Simulation summary

compound, space group, system, method, result
Ca₂Nb₂O₇, "P1̄, #2", temperature: 300, Boltzmann equation in the hybrid HSE06, "average lattice thermal conductivity at 300 K from the Boltzmann transport equation (HSE06) 2.50 W/(m K); lattice thermal conductivity along the least conductive direction at 300 K (BTE, HSE06) 1.97 W/(m K); ratio of κL along the most conductive direction to that along the least conductive at 300 K (Boltzmann transport, HSE06) 1.74; mode-averaged relative phonon linewidth ⟨Γ/ω⟩ (HSE06 + BTE, 300 K) 3.59 %; κC/(κP + κC) at 300 K (phonon BTE, HSE06) 23.18 %"
ZnSnAsP, "I2₁2₁2₁, #24", -, r²SCAN, density 5.04 g/cc; energy above the lowest-energy combination of other phases 5 meV per atom
CaBiO₃, "P2₁/c, #14", -, r²SCAN, r2SCAN high-frequency relative permittivity 6.30
Sc2SbTe, P63/mmc, -, r2SCAN+rVV10, density 5.58 g/cc; energy above the lowest-energy combination of other phases -9 meV per atom; E_coh per atom 4.72 eV atom⁻¹; density of states at the Fermi level 0.61 per eV per atom
ZrBi, "Cmcm, #63", -, rev-vdW-DF2, density 9.93 g/cc; energy above the lowest-energy combination of other phases -40 meV per atom; density of states at the Fermi level 0.66 per eV per atom
La5Sb4Te, Immm, -, "r2SCAN+rVV10, with independent particles", k_film(193 nm) 1.98; film n at 193 nm 1.47
BaTeO3, P21/m, -, "HSE06, of the electrons alone, at long wavelengths", birefringence magnitude 0.139; refractive index 1.857
Hg₂SnSiP₄, "I4̄, #82", -, r2SCANh, magnetic moment per atom 0.00 μ_B/atom
Y₂TeS₂, "Pnma, #62", -, HSE06, calculated VBM–CBM gap 0.75 eV
Cr2B, I4/mcm, -, "r2SCAN, from the Fermi surface", ⟨ωp⟩ 4.18 eV
ZrGe₂O₆, "P3̄1m, #162", -, the Bethe-Salpeter equation (on r2SCAN's bands), "S1 exciton binding energy (BSE) 0.781 eV; E(S1) − E(T1) 12.2 meV; oscillator strength f of the lowest-energy bright exciton, maximized over light polarization 0.4 per nm³; total oscillator strength of the lowest bright exciton 0.278 per nm³; splitting between the lowest singlet and the first non-dark singlet 56 meV; energy separation from S1 to the first bright excitonic state 56 meV"
xenotime-type LuAsO₄, -, -, strained cells' stresses (r2SCAN), input longitudinal modulus for the AMSET calculation 242 GPa